Simulation summary

## Ta₅Si₃ deposited on Si(111), with N segregation
r2SCAN with HSE06 band edges results
remark: this method failed its lab check
φBn: 0.65 eV
φBp: 0.47 eV

## YS on O-terminated diamond(110)
r2SCAN with HSE06 band edges results
remark: this method failed its lab check
φBn: 3.60 eV
φBp: 1.70 eV